Computed values

CH3CH(CH3)CH3 adsorbed on Al/Cu-terminated θ-CuAl2(101) by rev-vdW-DF2 -> change in zero-point energy upon adsorption 0 eV, net Bader charge of the adsorbate -0.08 e, ΔΦ_ads at an area of 1.41 nm² per adsorbate -0.07 eV, highest unscaled harmonic adsorbate frequency ω_max 2990 1/cm
SiClI3* on tetragonal MoSi2(110) (Mo/Si termination) by rev-vdW-DF2 -> change in zero-point energy upon adsorption 0 eV, net Bader charge of the adsorbate -0.62 e, ΔΦ_ads at an area of 1.25 nm² per adsorbate 0.54 eV, highest unscaled harmonic adsorbate frequency ω_max 447 1/cm
CH3CHCH2 adsorbed on the (10-11) facet of Ni2Al3 with Al as the terminating layer by rev-vdW-DF2 -> change in zero-point energy upon adsorption 0.01 eV, net Bader charge of the adsorbate -1.35 e, ΔΦ_ads at an area of 1.21 nm² per adsorbate 0.19 eV, highest unscaled harmonic adsorbate frequency ω_max 2963 1/cm
SiH2(CH3)2 adsorbate on W(110) by rev-vdW-DF2 -> change in zero-point energy upon adsorption -0.05 eV, net Bader charge of the adsorbate -0.52 e, ΔΦ_ads at an area of 1.14 nm² per adsorbate -0.54 eV, highest unscaled harmonic adsorbate frequency ω_max 3019 1/cm
Al(CH2CHCH2)(CH3)2 adsorbed on the (100) facet of NiAl with Al as the terminating layer by rev-vdW-DF2 -> change in zero-point energy upon adsorption -0.03 eV, net Bader charge of the adsorbate -1.65 e, ΔΦ_ads at an area of 1.0 nm² per adsorbate 0.06 eV, highest unscaled harmonic adsorbate frequency ω_max 2996 1/cm
CH2CHCHCH2 adsorbate on Ir(100) by rev-vdW-DF2 -> change in zero-point energy upon adsorption 0.05 eV, net Bader charge of the adsorbate -0.10 e, ΔΦ_ads at an area of 1.19 nm² per adsorbate -0.75 eV, highest unscaled harmonic adsorbate frequency ω_max 3052 1/cm
HN(CH3)2 adsorbed on Ni/Si-terminated NiSi(010) (axes b < a < c) by rev-vdW-DF2 -> change in zero-point energy upon adsorption 0.07 eV, net Bader charge of the adsorbate -0.05 e, ΔΦ_ads at an area of 1.16 nm² per adsorbate -1.04 eV, highest unscaled harmonic adsorbate frequency ω_max 3167 1/cm
AlF adsorbate on Rh(100) by rev-vdW-DF2 -> change in zero-point energy upon adsorption 0.05 eV, net Bader charge of the adsorbate 1.12 e, ΔΦ_ads at an area of 1.16 nm² per adsorbate 0.50 eV, highest unscaled harmonic adsorbate frequency ω_max 814 1/cm
ZrBr4 on Al-terminated ZrAl3(110) with the ZrAl₃-type (D0₂₃) structure by rev-vdW-DF2 -> change in zero-point energy upon adsorption 0.01 eV, net Bader charge of the adsorbate -1.35 e, ΔΦ_ads at an area of 1.47 nm² per adsorbate 0.15 eV, highest unscaled harmonic adsorbate frequency ω_max 217 1/cm
SiHI3 adsorbed on Si-terminated HfSi(210) (axes b < c < a) by rev-vdW-DF2 (remark: an adsorbate has partly split; some starts fell apart, so it may be short-lived) -> change in zero-point energy upon adsorption -0.02 eV, net Bader charge of the adsorbate -0.93 e, ΔΦ_ads at an area of 1.07 nm² per adsorbate 0.06 eV, highest unscaled harmonic adsorbate frequency ω_max 2056 1/cm
Al(EtCp)(CH3CH(CH2)CH3)2* on Al/Ru-terminated RuAl(110) by rev-vdW-DF2 (remark: an adsorbate's ring lies on the surface, and has nearly left its metal; some starts fell apart, so it may be short-lived) -> change in zero-point energy upon adsorption -0.16 eV, net Bader charge of the adsorbate -0.50 e, ΔΦ_ads at an area of 1.77 nm² per adsorbate -0.79 eV, highest unscaled harmonic adsorbate frequency ω_max 3062 1/cm
CH2CNH adsorbate on Pt(111) by rev-vdW-DF2 -> change in zero-point energy upon adsorption 0.1 eV, net Bader charge of the adsorbate -0.14 e, ΔΦ_ads at an area of 1.29 nm² per adsorbate -0.61 eV, highest unscaled harmonic adsorbate frequency ω_max 3350 1/cm